Calculated properties

Q: What does HSE give for an oxygen vacancy defect (Vac_{O}) in rutile titanium dioxide in P4_2/mnm (charge +1, spin 1/2, about Cs symmetry, nucleus: O with 3 Ti at 1.87 to 2.00 Å, 2.0 Å from the atom with the most spin) (remark: the defect's images may have set the spin's place; its structure isn't quite that of the measured centre)?
A: The isotropic ¹⁷O hyperfine coupling a is 7.09 MHz, the axial ¹⁷O hyperfine coupling b (A∥ = a + 2b) is -3.30 MHz, the net spin on the atom (in its Voronoi cell) is 0.014 electrons, the net s spin on the atom (in its PAW sphere) is -0.001 electrons and the net p spin on the atom (in its PAW sphere) is -0.010 electrons.

Task: estimate the DD-PBE0 on HSE06 geometries result for interstitial H in θ-Al2O3 in C2/m (charge 0, spin 1/2, about Cs symmetry, nucleus: O with 1 H at 1.52 Å and 3 Al at 1.78 to 1.92 Å, 1.52 Å from the atom with the most spin) (remark: this charge is never the stable one).
Answer: isotropic ¹⁷O hyperfine coupling a -143 MHz, axial ¹⁷O hyperfine coupling b (A∥ = a + 2b) -31.8 MHz, quadrupole coupling eQVzz/h of ¹⁷O -0.57 MHz and net spin on the atom (in its Voronoi cell) 0.191 electrons

Q: What does PBEsol on HSE06 geometries give for silicon-site arsenic (As_{Si}) in α-quartz silica in P3_221 (charge 0, spin 1/2, about C2 symmetry, nucleus: O with 1 Si at 1.62 Å and 1 As at 1.82 Å, 1.82 Å from the atom with the most spin, mean of 2 alike) (remark: this charge is never the stable one)?
A: The isotropic ¹⁷O hyperfine coupling a is -114 MHz, the axial ¹⁷O hyperfine coupling b (A∥ = a + 2b) is -37.5 MHz, the quadrupole coupling eQVzz/h of ¹⁷O is -5.59 MHz and the net spin on the atom (in its Voronoi cell) is 0.226 electrons.

Q: What does HSE give for gallium-site iron (Fe_{Ga}) in InGaZnO4 (IGZO) in P2/m (Ga and Zn ordered in rows, charge +1, spin 2, about Cs symmetry, nucleus: O with 1 Fe at 1.81 Å and 3 In at 2.33 to 2.34 Å, 1.81 Å from the atom with the most spin)?
A: The isotropic ¹⁷O hyperfine coupling a is -4.91 MHz, the axial ¹⁷O hyperfine coupling b (A∥ = a + 2b) is 6.15 MHz, the quadrupole coupling eQVzz/h of ¹⁷O is -6.12 MHz, the field-gradient asymmetry η is 0.04, the net spin on the atom (in its Voronoi cell) is -0.006 electrons and the net s spin on the atom (in its PAW sphere) is 0.002 electrons.

Task: estimate the HSE result for a nitrogen–magnesium defect pair (N_{O}–Mg_{Hf}) in baddeleyite-type hafnium oxide (charge +2, spin 1/2, on the O site with 3 Hf at a mean 2.08 Å, about C1 symmetry, nucleus: O with 1 N at 1.36 Å and 2 Hf at 2.15 to 2.26 Å, 1.36 Å from the atom with the most spin).
Answer: isotropic ¹⁷O hyperfine coupling a -11.8 MHz, axial ¹⁷O hyperfine coupling b (A∥ = a + 2b) -23.7 MHz, quadrupole coupling eQVzz/h of ¹⁷O -11.8 MHz, field-gradient asymmetry η 0.54, net spin on the atom (in its Voronoi cell) 0.130 electrons and net s spin on the atom (in its PAW sphere) 0.002 electrons

Q: What does HSE give for Sb on Zr's site in monoclinic ZrO2 in P21/c (charge 0, spin 1/2, about C1 symmetry, nucleus: O with 3 Zr at 2.15 to 2.23 Å and 1 Sb at 2.30 Å, 2.3 Å from the atom with the most spin) (remark: this charge is never the stable one)?
A: The isotropic ¹⁷O hyperfine coupling a is -94.2 MHz, the axial ¹⁷O hyperfine coupling b (A∥ = a + 2b) is -19.4 MHz, the quadrupole coupling eQVzz/h of ¹⁷O is -2.14 MHz, the field-gradient asymmetry η is 0.31, the net spin on the atom (in its Voronoi cell) is 0.129 electrons and the net s spin on the atom (in its PAW sphere) is 0.011 electrons.

Q: What does PBEsol on HSE06 geometries give for a vacancy of O in hexagonal La2O3 in P-3m1 (charge -2, spin 1, on the O site with 4 La at a mean 2.39 Å, about C3v symmetry, nucleus: O with 4 La at 2.31 to 2.44 Å, 2.42 Å from the atom with the most spin, mean of 3 alike)?
A: The isotropic ¹⁷O hyperfine coupling a is -0.07 MHz, the axial ¹⁷O hyperfine coupling b (A∥ = a + 2b) is -1.40 MHz, the quadrupole coupling eQVzz/h of ¹⁷O is 1.10 MHz and the net spin on the atom (in its Voronoi cell) is 0.114 electrons.

Q: What does HSE give for hafnium-site antimony (Sb_{Hf}) in HfZrO4 (HZO) in Pc (polar orthorhombic phase, Hf and Zr in alternate (001) planes, charge -2, spin 1/2, about C1 symmetry, nucleus: O with 1 Hf at 2.01 Å and 2 Zr at 2.08 to 2.17 Å, 2.17 Å from the atom with the most spin) (remark: this charge is never the stable one; a lower, rearranged state exists)?
A: The isotropic ¹⁷O hyperfine coupling a is -1.18 MHz, the axial ¹⁷O hyperfine coupling b (A∥ = a + 2b) is -5.05 MHz, the quadrupole coupling eQVzz/h of ¹⁷O is 0.54 MHz, the field-gradient asymmetry η is 0.30, the net spin on the atom (in its Voronoi cell) is 0.068 electrons and the net p spin on the atom (in its PAW sphere) is 0.012 electrons.

Q: What does r²SCAN on HSE06 geometries give for O on N's site next to interstitial H in Si2N2O in Cmc21 (charge +1, spin 1/2, about C1 symmetry, nucleus: O with 2 Si at 1.60 to 1.65 Å, 2.34 Å from the atom with the most spin) (remark: this charge is never the stable one; in a test radical the isotropic part was over 25% off the all-electron value)?
A: The isotropic ¹⁷O hyperfine coupling a is -31.1 MHz and the axial ¹⁷O hyperfine coupling b (A∥ = a + 2b) is -5.99 MHz.

Task: estimate the HSE result for indium-site iron (Fe_{In}) in cubic indium oxide (charge +2, spin 3/2, on the In site with 6 O at a mean 2.18 Å, about S6 symmetry, nucleus: O with 4 In at 2.11 to 2.25 Å, 4.02 Å from the atom with the most spin, mean of 6 alike).
Answer: isotropic ¹⁷O hyperfine coupling a -0.45 MHz, axial ¹⁷O hyperfine coupling b (A∥ = a + 2b) -0.37 MHz, quadrupole coupling eQVzz/h of ¹⁷O 1.82 MHz, field-gradient asymmetry η 0.66, net spin on the atom (in its Voronoi cell) -0.001 electrons and net p spin on the atom (in its PAW sphere) -0.001 electrons

Task: estimate the PBEsol on HSE06 geometries result for a zinc vacancy defect (Vac_{Zn}) in wurtzite zinc oxide (charge -1, spin 1/2, about Cs symmetry, nucleus: O with 3 Zn at 2.00 to 2.01 Å, with the most spin).
Answer: isotropic ¹⁷O hyperfine coupling a -16.5 MHz, axial ¹⁷O hyperfine coupling b (A∥ = a + 2b) -54.9 MHz, quadrupole coupling eQVzz/h of ¹⁷O -2.54 MHz and net spin on the atom (in its Voronoi cell) 0.384 electrons

Q: What does DD-PBE0 on HSE06 geometries give for interstitial O in MgO in Fm-3m (charge +1, spin 1/2, about C2h symmetry, nucleus: O with 6 Mg at 2.10 to 2.13 Å, 2.58 Å from the atom with the most spin, mean of 4 alike)?
A: The isotropic ¹⁷O hyperfine coupling a is -5.22 MHz, the axial ¹⁷O hyperfine coupling b (A∥ = a + 2b) is -5.12 MHz, the quadrupole coupling eQVzz/h of ¹⁷O is -0.49 MHz and the net spin on the atom (in its Voronoi cell) is 0.028 electrons.